{"formula": "SiO2 on Si(001) (model 3)", "case": "Si atom (bonded to 3 Si at 2.35 to 2.39 Å; 3.7 Å from the defect's centre; 8.9 Å into the Si from the interface) at a Si vacancy (charge -2; 8.8 Å into the Si from the interface) in a stack", "xc": "PBEsol ΔSCF on HSE06 geometries", "remark": "atoms' shifts narrowly missed their lab check; one small model of the interface; the carrier is trapped on other atoms nearby; the frozen core made Si's shifts 12% too large in test molecules; not converged with the cell's size", "Si 2p BE shift (zero at the mean line inside defect-free Si) [eV]": -1.13, "initial-state (IS) core-level shift ΔEIS of Si 2p, with the mean binding energy inside the defect-free silicon taken as zero [eV]": -0.91}